* Na2MgB4N4H20 (space group I41/a): r²SCAN dE_g/dP 128 meV/GPa, calculated dE_g/d ln V -2.18 eV, calculated dE_g^dir/d ln V -1.79 eV, bulk modulus −V(∂P/∂V) 17.0 GPa
* Ba3ScZn4 (space group P4/mmm): r²SCAN (ρλ)_max (worst transport axis) 46.3 ×10⁻¹⁶ Ω m²